Simulation summary

Crystal & Functional & Remark & out-of-plane height of In above the monolayer's outer atomic plane in the 0 charge state [Å] & net atomic charge of In from Bader analysis, charge state 0 [e] & Total spin magnetisation (q = -1) [μB] & Nearest-neighbour In–P distance in charge state -1 [Å] & out-of-plane height of In above the monolayer's outer atomic plane in the -1 charge state [Å] & net atomic charge of In from Bader analysis, charge state -1 [e] \\
\hline
indium adatom on free-standing single-layer phosphorene & HSE06 & such sites, shapes and spins missed their lab check & 2.15 & 0.61 & 0.0 & 2.80 & 2.06 & 0.48 \\